orthorhombic CaLaGa₃O₇ (space group Cmm2) was studied in DFT (r2SCAN), where its ρ_calc equals 4.98 g/cc, its energy relative to the most stable decomposition products equals 3 meV per atom and its cohesion energy equals 5.51 eV atom⁻¹. Sc2TiO5 (space group P21/c) was studied in hybrid DFT (HSE06), where its formation energy equals -3.6 eV atom⁻¹. The (210) surface of CaCdBe(SO4)F4 (space group Pmma) was studied in DFT (r2SCAN), where its surface energy equals 0.6 J/m². The (100) face of orthorhombic Zr₆CuAu₂ (space group Fmmm) was studied in DFT (r2SCAN), where its work function Φ equals 3.8 eV. rhombohedral RbZr₄O₂N₃ (space group R3̄m) was studied in DFT (r2SCAN), where its ρ_calc equals 6.46 g/cc, its energy relative to the most stable decomposition products equals 218 meV per atom, its cohesion energy equals 6.43 eV atom⁻¹ and its density of states at the Fermi energy equals 0.20 per eV per atom. Within r2SCAN+rVV10, rhombohedral RbPb₂BiSe₄ (space group R3̄m) is found to have a ρ_calc of 6.94 g/cc, an energy relative to the most stable decomposition products of 7 meV per atom and a cohesion energy of 3.33 eV atom⁻¹. Within r2SCAN+rVV10, monoclinic BeCdZn₂P₈ (space group C2) is found to have a formation energy of -0.3 eV atom⁻¹. tetragonal SrB₂C₂ (space group I4/mcm) was studied in hybrid DFT (HSE06), where its average volume per atom equals 12 Å3/atom. A neutral Ti vacancy in Ti2Ni4Pd5Al (space group P4/mmm) was studied in DFT (r2SCAN), where its vacancy-induced Δμ_tot equals 3.99 μ_B. rhombohedral ordered In₀.₅Al₀.₅As (space group R3m) was studied in HSE06 with spin-orbit coupling, where its calculated bandgap equals 1.3 eV. Li4CaGd4Mg3Si4O16F8 (space group P1) was studied in DFT (r2SCAN) (remark: the magnetic order is undecided), where its magnetic moment equals 0.0 μB per atom. Within hybrid DFT (HSE06), hexagonal Ca₂AgAsSe (space group P6₃/mmc) is found to have an average volume per atom of 24 Å3/atom.